DFT results

α-Ga2O3 (R-3c), wavelength: 589 / HSE06 with independent particles, at 589 nm / HSE06 refractive index at 589 nm (for photon energies below the direct gap) 1.91 / HSE06 birefringence at 589 nm (if below the direct band gap) 0.025
YAlN2 (Pna21), wavelength: 589 / HSE06 with independent particles, at 589 nm / HSE06 refractive index at 589 nm (for photon energies below the direct gap) 2.27 / HSE06 birefringence at 589 nm (if below the direct band gap) 0.051
Mg$_{2}$Ge$_{3}$O$_{8}$ (C2/m), wavelength: 589 / HSE06 with independent particles, at 589 nm / HSE06 refractive index at 589 nm (for photon energies below the direct gap) 1.78 / HSE06 birefringence at 589 nm (if below the direct band gap) 0.052
Bi$_{2}$TiO$_{5}$ (Cmc2$_{1}$), wavelength: 589 / HSE06 with independent particles, at 589 nm / HSE06 refractive index at 589 nm (for photon energies below the direct gap) 2.22 / HSE06 birefringence at 589 nm (if below the direct band gap) 0.019